Calculated properties

MACE-MPA-0 (machine-learned potential) run on ZrB12 [#225] finished: formation energy = -0.24 eV/atom